We ran HSEsol on Y3Ru2Zn4 (C2/m) and found that its V/N is 18.9 Å³/atom.

When W2TiSe4Te2 (P3m1) is calculated with mBEEF (remark: doubtful: it includes the strain energy of another functional's geometry), the formation enthalpy is -0.45 eV per atom.

We ran PBEsol on ZrCo2Sb (P63/mmc) and found that its V/N is 15.2 Å³/atom.

We ran PET-OMat-S (machine-learned potential) on ZrCrAl6 (P4/mmm) and found that its elastic tensor component C44 is 86.68 GPa, its Poisson's ratio from the Hill-averaged bulk and shear moduli is 0.182, its longitudinal wave velocity of the polycrystalline aggregate is 7.357 km s⁻¹, its isotropic aggregate VS is 4.589 km s⁻¹ and its Debye temperature from elastic constants is 597.0 K.

We ran r2SCAN on PbSn2ZnSe4 (P4mm) and found that its calculated band gap is 0.00 eV.

We ran SCAN on Na2GaH5 (P4/mmm) and found that its direction-averaged hole mass mh (harmonic mean) is 0.725 m_0.

We ran r2SCAN on TaW4Mo4 (I4/mmm) and found that its near-Fermi-level density of states (DOS, window half-width ≈ 0.2 eV) is 0.443 states/eV per atom, its shear modulus (VRH average) is 138.4 GPa, its Young's modulus (Voigt–Reuss–Hill average) is 357.7 GPa, its elastic tensor component C11 is 509.0 GPa, its elastic tensor component C12 is 175.5 GPa and its elastic tensor component C13 is 174.9 GPa.

When Ni2SSe2 (R-3m) (at 3 GPa) is calculated with r2SCAN+rVV10, the calculated band gap is 0.00 eV.

When CdAu4As2 (R-3m) is calculated with PBEsol, the near-Fermi-level density of states (DOS, window half-width ≈ 0.2 eV) is 0.281 states/eV per atom.

We ran PBEsol on MgCd3Te4 (P-4m2) and found that its V/N is 33.8 Å³/atom.

We ran rVV10 on AlBNAs (P3m1) and found that its formation enthalpy is -0.15 eV per atom.

We ran PET-OMat-S (machine-learned potential) on Zr4Pt7Ge6 (Im-3m) (remark: without LO-TO splitting) and found that its ω_max(Γ) is 228 cm^-1.

We ran PBEsol on MoAs2 (C2/m) (+2% biaxial strain in the (010) plane) and found that its calculated band gap is 0.00 eV. In experiments on unstrained MoAs2 (C2/m), the band gap is 0 eV (a metal, no gap).

When S (P3221) (+4.5% biaxial strain in the (11-20) plane) is calculated with r2SCAN+D3(BJ), the direction-averaged hole mass mh (harmonic mean) is 1.302 m_0, the strain energy is 22.83 meV per atom and the mean in-plane stress σ∥ (positive = tensile) is 3.319 GPa.

We ran PBEsol on MgYAu2 (P63/mmc) and found that its near-Fermi-level density of states (DOS, window half-width ≈ 0.2 eV) is 0.621 states/eV per atom, its shear modulus (VRH average) is 34.93 GPa, its Young's modulus (Voigt–Reuss–Hill average) is 93.50 GPa, its elastic tensor component C11 is 140.6 GPa, its elastic tensor component C12 is 76.79 GPa and its elastic tensor component C13 is 66.59 GPa.

We ran HSE06 on Au8In2Bi (P-1) (+1.6% biaxial strain in the (100) plane) and found that its near-Fermi-level density of states (DOS, window half-width ≈ 0.4 eV) is 0.255 states/eV per atom.